First-principles data

NaFe$_{3}$(SO$_{4}$)$_{2}$(OH)$_{6}$ [No. 5]
functional: r2SCAN+U
B$_{0}$: 60 GPa

Tl2TeCl6 [Fm-3m]
functional: r2SCAN+rVV10
density: 4.97 g cm⁻³
formation energy ΔE$_{cp}$ relative to the most competing phases: -45 meV atom⁻¹
E$_{coh}$: 2.71 eV atom⁻¹

Na$_{3}$Co$_{3}$Ge$_{4}$O$_{14}$ [No. 8]
functional: r²SCAN
formation energy from the elements: -1.8 eV atom⁻¹

Tm$_{5}$Pb$_{2}$Ge$_{2}$ [No. 64]
functional: r²SCAN
G-modulus: 36 GPa
Young's modulus of elasticity: 92 GPa

ordered Hf$_{0.75}$Zr$_{0.25}$O$_{2}$ [No. 1]
functional: r²SCAN
G-modulus: 115 GPa
Young's modulus of elasticity: 294 GPa

Na$_{4}$ZnO$_{3}$ [No. 9]
functional: r2SCAN, of the electrons alone, at long wavelengths
refractive index anisotropy (Δn): 0.078
refraction index: 1.748

Ta$_{8}$MoGa$_{2}$Ge (100) surface [No. 66]
functional: r²SCAN
γ$_{surf}$: 2.3 J/m²

LiAgTiO$_{3}$ [No. 12]
functional: HSE
magnetic moment: 0.0 μB/atom

MnPtO$_{4}$ [No. 13]
functional: r2SCAN+U
G-modulus: 120 GPa
Young's modulus of elasticity: 309 GPa

YTa$_{3}$O$_{6}$ [No. 182]
functional: r²SCAN
G-modulus: 115 GPa
Young's modulus of elasticity: 285 GPa

Ag$_{3}$Ge$_{2}$Si$_{3}$P$_{6}$ [No. 217], temperature: 900, bands: hse06, carriers: electrons, doping: 19
functional: AMSET without the carriers' screening of phonons (r2SCAN's bands fitted to HSE06's, with spin-orbit coupling)
μ$_{n}$ at 900 K from AMSET: 154 cm²/(V s)
electron mobility μ$_{e}$ at 900 K along the second-highest-mobility axis (AMSET): 154 cm²/(V s)
relative contribution of polar optical phonons to electron scattering in the pure crystal at 900 K: 96 %
electron POP scattering rate at 900 K (undoped crystal): 30.0 per ps
AMSET-calculated mobility at 900 K for an electron concentration of 10¹⁹ cm⁻³: 117 cm²/(V s)
electron conductivity σ$_{n}$ at 900 K (10¹⁹ electrons/cm³, AMSET): 191 S/cm

cubic antiperovskite Sr$_{3}$SiO (211) surface
functional: r2SCAN+rVV10
work function: 2.3 eV